r2SCAN+D3(BJ)-ATM predicts that the (0 1 0) face of AgZnInSe3 in Cm (4.1-Å-thick slab) has an electron affinity of 3.8 eV.